Calculated properties

Compound	System	Method	Remark	Standard Gibbs energy change at 25 °C [kJ/mol]
aqueous conversion of [Cu(NH3)3(H2O)2]²⁺ (square pyramidal, doublet) to [Cu(NH3)3(H2O)3]²⁺ (octahedral, doublet)	H₂O(l) used to balance the equation	LC-ωPBE-D3(BJ)/SMD//B3LYP-D4 with no outer waters	not checked against measurements	6.8
aqueous conversion of [Hf(C2H4NO2)(OH)3(H2O)2] (distorted pentagonal bipyramidal, singlet, ligand bound by 1 O on N and 1 carbonyl O, protonated at amide N) to [Hf(C2H4NO2)(OH)3(H2O)] (octahedral, singlet, ligand bound by 1 O on N and 1 carbonyl O, protonated at amide N)	balanced by liquid water; ligand, in any protonation state: acetohydroxamate	r²SCAN-D4/SMD//B3LYP-D4 with no outer waters	not checked against measurements	-18.6
aqueous conversion of [In(C2H8N2)2(H2O)2]³⁺ (octahedral, singlet, ligand bound by 4 amine N) to [In(C2H8N2)(C2H9N2)(OH)(H2O)2]³⁺ (octahedral, singlet, ligand bound by 3 amine N, protonated at amine N)	balanced by liquid water; ligand, in any protonation state: ethylenediamine	r²SCAN-D4/SMD//B3LYP-D4 with no outer waters	not checked against measurements	11.2
aqueous conversion of [In(C6H6O7)(H2O)4]⁺ (pentagonal bipyramidal, singlet, ligand bound by 1 alcohol OH and 2 carboxyl O, protonated at carboxyl O and coordinated alcohol O) to [In(C6H6O7)(H2O)3]⁺ (octahedral, singlet, ligand bound by 1 alcohol OH and 2 carboxyl O, protonated at carboxyl O and coordinated alcohol O)	balanced by liquid water; ligand, in any protonation state: citrate	ωB97M-V/SMD//B3LYP-D4 with no outer waters	not checked against measurements	-7.2
aqueous conversion of [Ce(C4H4O6)(H2O)6]⁺ (dodecahedral, doublet, ligand bound by 2 carboxyl O, protonated at alcohol O ×2) to [Ce(C4H4O6)(H2O)5]⁺ (dodecahedral, doublet, ligand bound by 1 alcohol OH and 2 carboxyl O, protonated at alcohol O and coordinated alcohol O)	balanced by liquid water; ligand, in any protonation state: L-tartrate	ωB97M-V/SMD//B3LYP-D4 with no outer waters	not checked against measurements	1.2
the aqueous conversion of [Ce(C2HO4)(H2O)7]²⁺ (capped square antiprismatic, doublet, ligand bound by 2 carboxyl O, protonated at carboxyl O) to [Ce(C2HO4)(H2O)6]²⁺ (dodecahedral, doublet, ligand bound by 2 carboxyl O, protonated at carboxyl O)	balanced by liquid water; ligand, in any protonation state: oxalate	r²SCAN-D4/SMD//B3LYP-D4 with no outer waters	not checked against measurements; Ce's f orbital was held fixed, which can move it by several kJ/mol	-4.1
aqueous conversion of [TiOCl(H2O)4]⁺ (distorted octahedral, singlet) to [TiCl(OH)2(H2O)3]⁺ (octahedral, singlet)	H₂O(l) used to balance the equation	ωB97M-V/SMD//B3LYP-D4 with no outer waters	not checked against measurements	4.0
aqueous conversion of [Si(C2H2O3)(OH)2(H2O)] (trigonal bipyramidal, singlet, ligand bound by 1 alcohol O and 1 carboxyl O) to [Si(C2H3O3)(OH)3] (tetrahedral, singlet, ligand bound by 1 alcohol O, protonated at carboxyl O)	balanced by liquid water; ligand, in any protonation state: glycolate	r²SCAN-D4/SMD//B3LYP-D4 with no outer waters	not checked against measurements	-13.8
the aqueous conversion of [Zr(NH2O)(OH)3(H2O)2] (distorted pentagonal bipyramidal, singlet, ligand bound by 1 O on N and 1 amine N) to [Zr(NH2OH)(OH)4(H2O)] (octahedral, singlet, ligand bound by 1 O on N, protonated at amine N)	balanced by liquid water; ligand, in any protonation state: hydroxylamine	r²SCAN-D4/SMD//B3LYP-D4 with no outer waters	not checked against measurements	-4.6
aqueous conversion of [Bi(H2O)8]³⁺ (square antiprismatic, singlet) to [Bi(H2O)9]³⁺ (tricapped trigonal prismatic, singlet)	H₂O(l) used to balance the equation	PBE0-D3(BJ)/SMD//B3LYP-D4 with no outer waters	not checked against measurements	6.5
aqueous conversion of [Ti(C6H11NO4)(OH)2] (octahedral, singlet, ligand bound by 1 alcohol O, 1 alcohol OH, 1 amine N and 1 carboxyl O, protonated at coordinated alcohol O) to [Ti(C6H10NO4)(OH)(H2O)] (octahedral, singlet, ligand bound by 2 alcohol O, 1 amine N and 1 carboxyl O)	balanced by liquid water; ligand, in any protonation state: bicinate	ωB97M-V/SMD//B3LYP-D4 with 12 explicit outer waters and a learned potential's vibrations	not checked against measurements; unsure by about 10 kJ/mol	8.0
aqueous conversion of [Sb(OH)(H2O)4]²⁺ (distorted square pyramidal, singlet) to [Sb(OH)(H2O)3]²⁺ (seesaw, singlet)	H₂O(l) used to balance the equation	r²SCAN-D4/SMD//B3LYP-D4 with no outer waters	not checked against measurements	10.4
aqueous conversion of [SnCl(H2O)3]⁺ (seesaw, singlet) to [SnCl(H2O)4]⁺ (square pyramidal, singlet)	H₂O(l) used to balance the equation	r²SCAN-D4/SMD//B3LYP-D4 with no outer waters	not checked against measurements	10.4
aqueous conversion of [Ce(NO3)(OH)(H2O)6]⁺ (distorted tricapped trigonal prismatic, doublet, ligand bound by 2 O) to [Ce(NO3)(OH)(H2O)5]⁺ (dodecahedral, doublet, ligand bound by 2 O)	balanced by liquid water; ligand, in any protonation state: nitrate	ωB97M-V/SMD//B3LYP-D4 with no outer waters	not checked against measurements	7.7
aqueous conversion of [Sn(HPO4)(OH)4(H2O)]²⁻ (octahedral, singlet, ligand bound by 1 phosphoryl O, protonated at phosphoryl O) to [Sn(H2PO4)(OH)5]²⁻ (octahedral, singlet, ligand bound by 1 phosphoryl O, protonated at phosphoryl O ×2)	balanced by liquid water; ligand, in any protonation state: phosphate	LC-ωPBE-D3(BJ)/SMD//B3LYP-D4 with no outer waters	not checked against measurements	0.9
the aqueous conversion of [Ru(C2H4N4)(H2O)5]³⁺ (octahedral, doublet, ligand bound by 1 ring N, protonated at ring N) to [Ru(C2H5N4)(OH)(H2O)4]³⁺ (octahedral, doublet, ligand bound by 1 ring N, protonated at ring N ×2)	balanced by liquid water; ligand, in any protonation state: 3-amino-1,2,4-triazole	r²SCAN-D4/SMD//B3LYP-D4 with no outer waters	not checked against measurements	-2.4
the aqueous conversion of [TiO(C3H2O4)(OH)2]²⁻ (distorted square pyramidal, singlet, ligand bound by 2 carboxyl O) to [Ti(C3H2O4)(OH)4]²⁻ (trigonal bipyramidal, singlet, ligand bound by 1 carboxyl O)	balanced by liquid water; ligand, in any protonation state: malonate	PBE0-D3(BJ)/SMD//B3LYP-D4 with no outer waters	not checked against measurements	20.0
aqueous conversion of [SiO(C2H5O2)(OH)2]⁻ (tetrahedral, singlet, ligand bound by 1 alcohol O, protonated at alcohol O) to [Si(C2H4O2)(OH)3]⁻ (trigonal bipyramidal, singlet, ligand bound by 2 alcohol O)	balanced by liquid water; ligand, in any protonation state: ethylene glycol	LC-ωPBE-D3(BJ)/SMD//B3LYP-D4 with no outer waters	not checked against measurements	-2.1
aqueous conversion of [Hf(C2H3O2)2(OH)2(H2O)2] (pentagonal bipyramidal, singlet, ligand bound by 3 carboxyl O) to [Hf(C2H3O2)2(OH)2(H2O)] (pentagonal bipyramidal, singlet, ligand bound by 4 carboxyl O)	balanced by liquid water; ligand, in any protonation state: acetate	PBE0-D3(BJ)/SMD//B3LYP-D4 with no outer waters	not checked against measurements	4.3
aqueous conversion of [Au(C2O4)(H2O)]⁻ (linear, singlet, ligand bound by 1 carboxyl O) to [Au(C2HO4)(OH)]⁻ (linear, singlet, ligand bound by 1 carboxyl O, protonated at carboxyl O)	balanced by liquid water; ligand, in any protonation state: oxalate	PBE0-D3(BJ)/SMD//B3LYP-D4 with no outer waters	not checked against measurements	1.3
aqueous conversion of [Ga(NH3)(OH)(H2O)4]²⁺ (octahedral, singlet) to [Ga(NH3)(OH)(H2O)3]²⁺ (trigonal bipyramidal, singlet)	H₂O(l) used to balance the equation	PBE0-D3(BJ)/SMD//B3LYP-D4 with no outer waters	not checked against measurements	9.4
aqueous conversion of [ZnCl(H2O)5]⁺ (octahedral, singlet) to [ZnCl(H2O)3]⁺ (tetrahedral, singlet)	H₂O(l) used to balance the equation	ωB97M-V/SMD//B3LYP-D4 with no outer waters	not checked against measurements	6.1
aqueous conversion of [Fe(C2H6O2)(H2O)4]³⁺ (octahedral, sextet, ligand bound by 2 alcohol OH, protonated at coordinated alcohol O ×2) to [Fe(C2H6O2)(H2O)5]³⁺ (octahedral, sextet, ligand bound by 1 alcohol OH, protonated at alcohol O and coordinated alcohol O)	balanced by liquid water; ligand, in any protonation state: ethylene glycol	r²SCAN-D4/SMD//B3LYP-D4 with no outer waters	not checked against measurements	-2.0
aqueous conversion of [TiO(C2H4NO2)(OH)3(H2O)]²⁻ (distorted octahedral, singlet, ligand bound by 1 amine N) to [TiO(C2H4NO2)(OH)3]²⁻ (octahedral, singlet, ligand bound by 1 amine N and 1 carboxyl O)	balanced by liquid water; ligand, in any protonation state: glycinate	PBE0-D3(BJ)/SMD//B3LYP-D4 with no outer waters	not checked against measurements	-18.5
the aqueous conversion of [Mn(OH)4(H2O)2]⁻ (octahedral, quintet) to [Mn(OH)4]⁻ (square planar, quintet)	balanced by liquid water	ωB97M-V/SMD//B3LYP-D4 with no outer waters	not checked against measurements; a structure keeps a stray imaginary mode	-0.9
aqueous conversion of [CuF(H2O)5]⁺ (octahedral, doublet) to [CuF(H2O)3]⁺ (square planar, doublet)	H₂O(l) used to balance the equation	ωB97M-V/SMD//B3LYP-D4 with no outer waters	not checked against measurements	12.8
aqueous conversion of [Fe(C4H5NO4)(H2O)3]⁺ (octahedral, sextet, ligand bound by 1 amine N and 2 carboxyl O) to [Fe(C4H6NO4)(OH)(H2O)2]⁺ (octahedral, sextet, ligand bound by 1 amine N and 2 carboxyl O, protonated at carboxyl O)	balanced by liquid water; ligand, in any protonation state: iminodiacetate	PBE0-D3(BJ)/SMD//B3LYP-D4 with no outer waters	not checked against measurements	22.0
aqueous conversion of [Y(C4H4O6)(H2O)5]⁺ (dodecahedral, singlet, ligand bound by 1 alcohol OH and 2 carboxyl O, protonated at alcohol O and coordinated alcohol O) to [Y(C4H4O6)(H2O)6]⁺ (dodecahedral, singlet, ligand bound by 1 alcohol OH and 1 carboxyl O, protonated at alcohol O and coordinated alcohol O)	balanced by liquid water; ligand, in any protonation state: L-tartrate	ωB97M-V/SMD//B3LYP-D4 with no outer waters	not checked against measurements	29.1
aqueous conversion of [MoO2F(OH)(H2O)2] (distorted octahedral, singlet) to [MoO2F(OH)] (tetrahedral, singlet)	H₂O(l) used to balance the equation	PBE0-D3(BJ)/SMD//B3LYP-D4 with no outer waters	not checked against measurements	0.3
aqueous conversion of [Cu(C6H5O2)(H2O)3]⁺ (square pyramidal, doublet, ligand bound by 1 phenolic O and 1 phenolic OH, protonated at coordinated phenolic O) to [Cu(C6H5O2)(H2O)4]⁺ (square pyramidal, doublet, ligand bound by 1 phenolic O, protonated at phenolic O)	balanced by liquid water; ligand, in any protonation state: catecholate	ωB97M-V/SMD//B3LYP-D4 with 12 explicit outer waters and a learned potential's vibrations	not checked against measurements; unsure by about 10 kJ/mol; a structure keeps a stray imaginary mode	25.0
the aqueous conversion of [CoF3(H2O)3] (octahedral, singlet) to [CoF3(H2O)3] (octahedral, quintet)	-	ωB97M-V/SMD//B3LYP-D4 with 12 explicit outer waters and a learned potential's vibrations	not checked against measurements; unsure by about 10 kJ/mol	10.0
aqueous conversion of [TiO(H2PO4)2(H2O)3] (distorted octahedral, singlet, ligand bound by 2 phosphoryl O, protonated at phosphoryl O ×4) to [Ti(HPO4)(H2PO4)(OH)(H2O)2] (octahedral, singlet, ligand bound by 3 phosphoryl O, protonated at phosphoryl O ×3)	balanced by liquid water; ligand, in any protonation state: phosphate	LC-ωPBE-D3(BJ)/SMD//B3LYP-D4 with no outer waters	not checked against measurements	21.0